Nb2WRuO8 [Cmm2], +2% biaxial strain in the (001) plane; PET-OMat-S (machine-learned potential); strain energy Es 9.148 meV/atom; average in-plane stress (σxx + σyy)/2 (tensile > 0) 6.199 GPa
SC16 AsGa, biaxially strained by +3% in the (111) plane; LDA; strain energy Es 16.38 meV/atom; average in-plane stress (σxx + σyy)/2 (tensile > 0) 4.115 GPa
ordered Ge1.5Si1.5N4 [P-6], biaxially strained by -2% in the (0001) plane; PET-OMAD-S (machine-learned potential); strain energy Es 12.71 meV/atom; average in-plane stress (σxx + σyy)/2 (tensile > 0) -9.034 GPa
MnTe [Fm-3m], +1.5% biaxial (111) strain at constant perpendicular cell length; r2SCAN (remark: not the ground state; doubtful: it includes the strain energy of another functional's geometry); strain energy Es -33.36 meV/atom
SnGeSb4Te8 [Cm], +2.4% biaxial strain in the (001) plane, other dimensions held; PET-OMat-S+D3(BJ) (machine-learned potential); strain energy Es 10.87 meV/atom; average in-plane stress (σxx + σyy)/2 (tensile > 0) 2.090 GPa
15R-CSi, strained +0.75% in shear between [0001] and [11-20]; Tersoff (force field); strain energy Es 0.290 meV/atom; shear stress τ 1.198 GPa
Bi2O6PbSn [R3], +2% biaxial (10-10) strain at constant perpendicular cell length; LDA (remark: doubtful); strain energy Es 5.558 meV/atom
GeSb2Te4 [R-3m], biaxially strained by -2.4% in the (0001) plane; PET-OMat-S (machine-learned potential); strain energy Es 1.996 meV/atom; average in-plane stress (σxx + σyy)/2 (tensile > 0) -0.523 GPa
ordered Zr0.75Ti0.25O2 [I-42m], +2% biaxial (001) strain at constant perpendicular cell length; rigid-ion Morse (force field); strain energy Es 17.27 meV/atom; average in-plane stress (σxx + σyy)/2 (tensile > 0) 11.78 GPa
CoGa3 [P42/mnm], ε_[001] = -0.5%, uniaxial; PBE; strain energy Es 0.092 meV/atom; uniaxial stress (+ tensile, − compressive) -0.524 GPa
ClTl [Fm-3m], uniaxial ε_[001] = +2.25%, ε⊥ = 0; PBE; strain energy Es 1.640 meV/atom; uniaxial stress (+ tensile, − compressive) 0.712 GPa
GeN4Si2 [P21/m], biaxially strained by +3% in the (001) plane; PET-OMat-S (machine-learned potential); strain energy Es 24.42 meV/atom; average in-plane stress (σxx + σyy)/2 (tensile > 0) 11.07 GPa